First-principles data

* Pd3AuTe8 [C2/m]: r²SCAN-L DOS within ~0.4 eV of EF 0.505 states/eV per atom
* Y4Zn3Al [Pmmm], zirconium on the yttrium site (next to 2 Al and 6 Zn), 1 out of 16: HSE12s DOS within ~0.4 eV of EF 0.596 states/eV per atom
* Ti3O4 [I4/mmm]: GFN1-xTB (tight binding) DOS within ~0.4 eV of EF 1.942 states/eV per atom
* MgHfZn11 [P-1], cadmium on the zinc site (site 5 of 7), 1 out of 22: HISS DOS within ~0.4 eV of EF 0.188 states/eV per atom
* YRuIn3 [Pm-3m]: SG4 DOS within ~0.4 eV of EF 0.454 states/eV per atom
* ZrNb3Fe4P4 [Pm]: HSE06 hybrid DFT DOS within ~0.4 eV of EF 0.281 states/eV per atom, formation energy referenced to the Pnma phases of ZrFeP and NbFeP -1.188 meV/atom
* W3Mo3Pt2 [P4mm]: DFT-LDA DOS within ~0.4 eV of EF 0.825 states/eV per atom
* MgSc2ZrO [P2/m], selenium on the oxygen site, 1 out of 6: DFT (PBEsol) DOS within ~0.4 eV of EF 0.675 states/eV per atom
* LiNa2F4 [Fd-3m], indium on the sodium site, In doping level: 12.5%: AM05 DOS within ~0.4 eV of EF 1.321 states/eV per atom
* IrNi3Si4 [R3], manganese on the nickel site, 1 out of 12: r2SCAN meta-GGA DOS within ~0.4 eV of EF 0.291 states/eV per atom
* Ta3W3C2N4 [P3m1]: r²SCAN+rVV10 DOS within ~0.4 eV of EF 0.165 states/eV per atom
* MoAl5 [P6322], Pt substituting for Al (site 1 of 3), 1 in 30: DFT-LDA DOS within ~0.4 eV of EF 0.351 states/eV per atom